compound & system & method & remark & lg(r/s⁻¹) per free surface site, gas → TS, 1 Torr, 200 °C & lg(r/s⁻¹) per free surface site, gas → TS, 1 Torr, 300 °C & lg(r/s⁻¹) per free surface site, gas → TS, 1 Torr, 400 °C & log₁₀ of the first-order rate constant for reaction from the adsorbed state, in s⁻¹, at 100 °C & log₁₀ of the first-order rate constant for reaction from the adsorbed state, in s⁻¹, at 200 °C & log₁₀ of the first-order rate constant for reaction from the adsorbed state, in s⁻¹, at 300 °C \\
\hline
silanol-terminated SiO2(101) in the α-cristobalite structure, αOH = 4.9 OH/nm² (single silanols only) & reaction O-AlEt2* + NH3 → O-AlEt(NH2)* + C2H6 (co-reactant's ligand exchange; following O-H* + AlEt3 → O-AlEt2* + C2H6; the grafted Al is bonded to one O and one OH of the surface), 1.63 nm² supercell & transition-state theory on HSE06-D3(BJ)//r2SCAN+rVV10 & r2SCAN+rVV10 missed its lab check on barriers & 4.3 & 4.0 & 3.7 & 2.3 & 4.4 & 5.8 \\